Calculated properties

- CdBe4Se5 in I-4m2, (100) surface, 7.4 Å film: DFT-HSE06 electron affinity 3.25 eV
- 1T-PtSe₂, two-dimensional crystal, 1-layer: DFT-PBEsol electron affinity 4.39 eV